Simulation summary

HSE predicts that substitutional magnesium on the lithium site in Li3TlTiS4 (P-43m, cubic) has a (+/0) defect level above the top of the valence band of 2.86 eV and a (+/0) defect level below the bottom of the conduction band of 0.74 eV.
r²SCAN+rVV10 with HSE06 band edges predicts that Te on Sb's site in BaMg2Sb2 (P-3m1) has a (+/0) defect level above the top of the valence band of 1.34 eV and a (+/0) defect level below the bottom of the conduction band of 0.02 eV.